Calculated properties

r²SCAN + SOC gives AuSb2S2 (space group P21/m) (remark: The undoped crystal's own electrons and holes change the coefficient by 10 μV/K or more up to 10²¹ per cm³ at 300 K, up to 10²¹ at 600 K and up to 10²¹ at 900 K, and the second set's often at heavier doping and lower temperature too. Those values hang on the overlap, and on giving electrons and holes the same relaxation time. r2SCAN can close a real gap. HSE06 gives these bands no gap) a undoped conductivity over relaxation time (third, 300 K) of 8.3 ×10¹⁸ per Ω m s, a undoped conductivity over relaxation time (third, 600 K) of 8.4 ×10¹⁸ per Ω m s and a undoped conductivity over relaxation time (third, 900 K) of 8.9 ×10¹⁸ per Ω m s. r²SCAN+rVV10 predicts that Cs2ZrSe3 (space group Cmcm) has a rms displacement at 298 K (Cs, a) of 0.195 Å, a rms displacement at 298 K (Cs, b) of 0.172 Å, a rms displacement at 298 K (Cs, c) of 0.194 Å, a rms displacement at 298 K (Zr, a) of 0.148 Å, a rms displacement at 298 K (Zr, b) of 0.111 Å and a rms displacement at 298 K (Zr, c) of 0.101 Å. r2SCAN meta-GGA predicts that PrNiSb2 (space group P4/nmm) (remark: has imaginary modes) has a most imaginary phonon frequency of -36 cm-1 and a highest phonon frequency of 207 cm-1. r2SCAN meta-GGA gives Er2CuB4O10 (space group P21/c) (T = 600 K) a median free path (heat carriers) of 24 nm, a median speed (heat carriers) of 3.4 km/s and a median lifetime (heat carriers) of 7.6 ps. r2SCAN meta-GGA predicts that SrAg6O4 (space group Pnna) has a highest phonon frequency of 536 cm-1, a mean phonon frequency of 201 cm-1, a Debye temperature of the mean phonon frequency of 386 K, a widest phonon gap of 73 cm-1, a zero point energy of 37.4 meV/atom and an isochoric specific heat at 298 K of 0.307 J/(g K). HSE06 hybrid DFT gives Mg2SiSe4 (space group I-42m) an electronic permittivity of 4.59, a refractive index of 2.14, a birefringence of 0.001, a reflectance below the gap of 0.132 and an electronic polarisability of 24.2 Å³ per formula unit. HSE06 + SOC predicts that rock-salt LaP (space group Fm-3m) has a undoped Seebeck coefficient with scattering by density of states (300 K) of -129 μV/K, a undoped Seebeck coefficient with scattering by density of states (600 K) of -104 μV/K and a undoped Seebeck coefficient with scattering by density of states (900 K) of -95 μV/K. r2SCAN meta-GGA gives Mg2ZnAs2 (space group P3m1) (remark: signs depend on the cell's orientation) an ions' part of the Pockels coefficient (r33) of -0.42 pm/V, an ions' part of the Pockels coefficient (r22) of -0.68 pm/V, an ions' part of the Pockels coefficient (r51) of -0.49 pm/V and an ions' part of the Pockels coefficient (r13) of 0.10 pm/V. r2SCAN meta-GGA predicts that ordered Hg0.5Cd0.5S2C2N2 (space group I-4) has a rms displacement at 298 K (N, c) of 0.272 Å, a rms displacement at 298 K (N, perpendicular to c) of 0.218 Å, a rms displacement at 298 K (S, c) of 0.216 Å and a rms displacement at 298 K (S, perpendicular to c) of 0.198 Å. r2SCAN meta-GGA gives Mg5CdS6 (space group C2/m) a rms displacement along one axis at 0 K (Mg) of 0.060 Å, a rms displacement along one axis at 0 K (Cd) of 0.041 Å and a rms displacement along one axis at 0 K (S) of 0.051 Å. r2SCAN meta-GGA gives Sc2Ga2Te (space group R-3m) a highest phonon energy of 34 meV. r2SCAN meta-GGA predicts that ordered Mg0.75Zn0.25S (space group P-43m) (remark: signs depend on the cell's orientation) has a Pockels coefficient (r41) of -0.21 pm/V. HSE06 + SOC predicts that p-type carriers in α-PbO (space group P4/nmm) has a Seebeck coefficient at 600 K (doping 1e+18 per cm³) of 678 μV/K, a Seebeck coefficient at 600 K (doping 1e+19 per cm³) of 479 μV/K, a Seebeck coefficient at 600 K (doping 1e+20 per cm³) of 281 μV/K and a Seebeck coefficient at 600 K (doping 1e+21 per cm³) of 93 μV/K. r²SCAN+rVV10 predicts that AuF (space group Pnma) (T = 300 K) has a median free path (heat carriers) of 26 nm, a median speed (heat carriers) of 1.8 km/s and a median lifetime (heat carriers) of 12 ps. r²SCAN+rVV10 gives Ba(OH)2·H2O (space group Pmc21) a mean on site force constant (Ba) of 111 N/m, a mean on site force constant (O) of 371 N/m and a mean on site force constant (H) of 247 N/m. HSE06 + SOC gives p-type carriers in Ba3As2P (space group P-62m) a highest power factor over relaxation time (300 K) of 3.7 ×10¹⁰ W/(m K² s), a highest power factor over relaxation time (600 K) of 12 ×10¹⁰ W/(m K² s) and a highest power factor over relaxation time (900 K) of 19 ×10¹⁰ W/(m K² s).